Simulation summary

| Compound | System | Method | Adsorption energy of whole H2 by a learned potential, which relaxed the structures [eV] |
|---|---|---|---|
| CrB-type nickel monoboride | (0 1 0) surface | PET-MAD | -0.10 |